Simulation summary

formula	symmetry	system	functional	remark	result
gaseous fluorodimethylaluminium (AlMe2F)	-	Al atom (bonded to F and 2 C), isolated molecule	CCSD(T) with a fixed core hole on r2SCAN+rVV10 geometries	its lab check passed, but lacked some of these elements	Al 2p3/2 core-level shift with respect to Al bound to 3 Cl atoms in gaseous AlCl3 -2.13 eV
Ca on Ga's site near the interface of Al2O3 on GaN(0001)	-	3.3 Å into the GaN from interface 1, the Ga face, (0001), of GaN against Al2O3	r2SCAN	one site in one model; a metastable level in HSE06; the same calculation in HSE06 missed its lab check	ε(0/-1) − E_VBM, GaN 0.33 eV
bare Mo(100)	-	recoil ejection of Mo from the surface, kick along the outward normal to the Mo atom, which has 9 Mo-Mo bonds to the surface and is outermost, 0.79 nm² cell at 0 K, one trajectory after a recoil of 6.766 eV	r2SCAN molecular dynamics	-	E_⊥(Mo) at t = 15.36 fs 5.59 eV; E_⊥(Mo) at t = 32.39 fs 4.26 eV; E_⊥(Mo) at t = 48.56 fs 3.27 eV; E_⊥(Mo) at t = 71.17 fs 2.29 eV; E_⊥(Mo) at t = 98.31 fs 1.53 eV; E_⊥(Mo) at t = 125.39 fs 1.07 eV
the reaction NH3* + F* → NH2* + HF* on Ru(0001) precovered with 11.8 F per nm²	-	1.02 nm² cell	RPBE//rev-vdW-DF2	not checked against measurements; an adsorbed state may be short-lived	reaction energy relative to isolated adsorbed species, without coadsorbate interactions 0.78 eV
RP-phase Ba4Hf3O10	-	(001) film at 0% biaxial strain, space group I4/mmm, the ideal Ruddlesden-Popper cell's axes a ≤ b, single domain at 0 K and fixed strain	r2SCAN+rVV10 with PBEsol's Born charges and ε∞	not checked against measurements	mean static dielectric constant ε_0 29.4; static k value in the film thickness direction 23.2; zero-frequency relative permittivity along a 32.5; b-axis static dielectric constant 32.5; static k value in the c direction 23.2
amorphous mixed oxide of indium, gallium and zinc in the atomic proportions 5:1:6	-	O atom (neighbours In at 2.03 Å (which has 5 O), In at 2.06 Å (5 O), In at 2.10 Å (5 O); 2.82 Å from the defect) at an O vacancy holding one H (charge +1; as H on metal; the missing O was bonded to 3 In; nearest metals In at 2.1 Å, In at 2.3 Å, In at 2.5 Å, Zn at 3.4 Å and In at 3.5 Å)	r2SCAN	such values missed their lab check; a learned potential made the glass	¹⁷O C_Q 5.91 MHz; quadrupole asymmetry parameter η 0.34
V_O filled by one H in amorphous In-Ga-O, In:Ga = 1:5	-	mean over 10 sites with 3 Ga around the site	HSE06	a learned potential made the glass; not checked against measurements	minimum barrier for a single hop converting M–H to hydroxyl, q = +1 1.28 eV
monoclinic ZrO2	P21/c	Si on Zr's site next to Ti on Zr's site, in its lowest form at each charge	HSE06	the supercell may bias an open shell's anisotropy; not checked against measurements	dE_f/dε_∥ ((001) biaxial strain, tension positive, charge state -1, E_F = E_VBM) 134 meV/%; ∂E_form/∂ε for [100] uniaxial loading with free lateral relaxation, tensile strain positive, charge -1, Fermi energy at the VBM 8 meV/%
adsorbate-free hexagonal-phase La2O3(0001)	-	ordered monolayer of the sulfonic acid C8H18O3S (R-SO3H → RSO3* + H*, R = octyl, H* on a surface anion), 2.99 molecules per nm², 2 per cell	r2SCAN+rVV10 on rev-vdW-DF2 geometries	not checked against measurements; includes a rearrangement of the surface	grafting energy per molecule from the vapour onto the ungrafted surface (favourable when negative) -3.44 eV
interstitial H atom near the interface of a HfO2 layer on Si(001)	-	0.1 Å into the amorphous HfO2 from interface 2, the lower (001) face of Si against HfO2, bonded to 1 O at charge +1, bonded to 1 H at charge -1	r2SCAN	one site in one model; a metastable level in HSE06; its rebonding leaves an atom further out short of a bond; the defect moves or rebonds away from this site; its depth differs with its charge; the same calculation in HSE06 missed its lab check	defect level (0/-1) above E_V of silicon 0.28 eV
B in-diffusion at Al/Ru-terminated RuAl(110)	-	1.3 B atoms/nm², from its most stable site up to 2.15 Å deep to that 2.15 to 4.3 Å deep	BEEF-vdW + harmonic transition-state theory on rescaled rev-vdW-DF2 geometries and vibrations	not checked against measurements	log10 of the rate coefficient in 1/s at 200 °C -0.9; log10 of the rate coefficient in 1/s at 300 °C 1.5; log10 of the rate coefficient in 1/s at 400 °C 3.2
amorphous In-Zn mixed oxide with a molar In-to-Zn ratio of 2:1	-	O atom (bonded to 2 In and 2 Zn; 2.75 Å from the defect) at an O vacancy holding one H (charge -1; as H on metal; the missing O was bonded to 2 In and 2 Zn; nearest metals Zn at 2.1 Å, Zn at 2.2 Å, In at 2.5 Å, In at 2.5 Å and In at 3.2 Å)	r2SCAN	such values missed their lab check; a learned potential made the glass; the structure isn't a minimum in HSE06; it may ionize in a larger cell; metals trap two of the electrons, and in HSE06 such forms are almost never as stable as charge +1; includes a lasting rearrangement of the glass	¹⁷O C_Q 2.31 MHz; quadrupole asymmetry parameter η 0.62
cubic diamond (C)	-	S_C-V_C complex, net spin 1 μB at charge -1 and 0 μB at charge -2	r2SCAN	such values missed their lab check	free-to-bound emission linewidth at 0 K (hole capture in charge state -2) 0.29 eV
unmodified platinum (111)	-	ordered monolayer of the alcohol C8H18O (R-OH → RO* + ½ H2, R = octyl), 3.75 molecules per nm², 1 per cell	r2SCAN+rVV10 on rev-vdW-DF2 geometries	this kind of calculation missed its lab check; such changes were mostly too negative	ΔWF upon coating -1.01 eV
amorphous mixed oxide of indium, gallium and zinc in the atomic proportions 1:4:1	-	O atom (neighbours Ga at 1.90 Å (which has 4 O), Ga at 1.94 Å (5 O), Ga at 2.06 Å (5 O), Ga at 2.13 Å (5 O); 3.66 Å from the defect) at interstitial H (charge -1; as H on metal; nearest metals Ga at 1.6 Å, Ga at 1.6 Å, Ga at 2.5 Å, Ga at 3.1 Å and Ga at 3.3 Å)	r2SCAN ΔSCF	not checked against measurements; a learned potential made the glass; usually not the lowest form at this charge; includes a lasting rearrangement of the glass; without the cell's charged background, about 0.2 eV higher per unit of positive charge	O 1s chemical shift in binding energy, referenced to the average of all O sites in the defect-free film 0.44 eV
Pd adatom on W(100)	-	-	transition-state theory on r2SCAN+rVV10	this method missed its lab check on barriers; the slab's magnetism may be an artefact	single-path hopping rate in the most favourable direction at 25 °C 1.7 s⁻¹; single-path hopping rate in the most favourable direction at 100 °C 450 s⁻¹; single-path hopping rate in the most favourable direction at 250 °C 260000 s⁻¹; single-path hopping rate in the most favourable direction at 400 °C 8.8e+06 s⁻¹